DFT results

| Compound | Space group | Case | Functional | Remark | Result |
|---|---|---|---|---|---|
| (10-11)-oriented Ta5Nb2Ni6 surface | R-3m | t_film = 12.5 Å | GGA-PBEsol | - | density of states within about 0.2 eV of the Fermi energy 1.088 states/eV per atom |
| (001)-oriented Ca2Ni surface | Cmcm | t_film = 9.9 Å | DFT-LDA | - | density of states within about 0.2 eV of the Fermi energy 0.712 states/eV per atom |
| (110)-oriented Y3RhPd2InSn2 surface | Amm2 | t_film = 3.6 Å | AM05 | doubtful | density of states within about 0.2 eV of the Fermi energy 0.727 states/eV per atom |
| (100)-oriented Sc2CoSi2 surface | P4/mbm | t_film = 15.2 Å | r²SCAN | - | density of states within about 0.2 eV of the Fermi energy 0.688 states/eV per atom |
| CaPtAl2 | - | (11-20)-oriented film, ~9 Å thick, indexed on the ordered crystal's axes, outermost Al replaced by In | GGA-PBEsol | - | density of states within about 0.2 eV of the Fermi energy 0.535 states/eV per atom |
| (0001)-oriented Pt2ZnGe2 surface | P-3m1 | t_film = 10.3 Å | DFT-LDA | - | density of states within about 0.2 eV of the Fermi energy 0.224 states/eV per atom |
| (110)-oriented Mn2ZnGa surface | Fm-3m | t_film = 6.2 Å | r²SCAN | - | density of states within about 0.2 eV of the Fermi energy 0.583 states/eV per atom; near-EF spin polarization -50.72 %; largest local magnetic moment (spin contribution) 4.141 Bohr magnetons |
| (110)-oriented orthorhombic platinum monogermanide surface | - | t_film = 9.4 Å | GGA-PBEsol | - | density of states within about 0.2 eV of the Fermi energy 0.428 states/eV per atom |